- the reaction O2* → 2 O* on Ru(0001) precovered with 5.9 CH3 per nm², 1.02 nm² cell: harmonic transition-state theory on RPBE//rev-vdW-DF2 log10 of the backward rate constant in site⁻¹ s⁻¹ at 300 °C and unit coverages -14.6
- dissociative step H2* → 2 H* on the Rh(111) slab precovered to 1.9 hfac nm⁻², 1.57 nm² cell, hfac: hexafluoroacetylacetonate: harmonic transition-state theory on RPBE//rev-vdW-DF2 log10 of the backward rate constant in site⁻¹ s⁻¹ at 300 °C and unit coverages 8.9, log10 of the reactive sticking coefficient at 300 °C, neglecting site blocking by the layer -1.6
- the reaction Ru(C2H5)Cl(CO)3* + H* → RuCl(CO)3* + C2H6* on Al/Ru-terminated RuAl(110): harmonic transition-state theory on rev-vdW-DF2 (remark: this method missed its lab check on barriers) log10 of the backward rate constant in site⁻¹ s⁻¹ at 300 °C and unit coverages -3.6
- reaction Ir(C2H4)2(Cp)* → Ir(C2H4)2* + (Cp)* on Ir(100): harmonic transition-state theory on optB88-vdW//rev-vdW-DF2 (remark: the same calculation in rev-vdW-DF2 missed its lab check on barriers; a bond is so stretched that an adsorbate may be little more than its pieces; DFT didn't follow the whole path) log10 of the backward rate constant in site⁻¹ s⁻¹ at 300 °C and unit coverages -24.4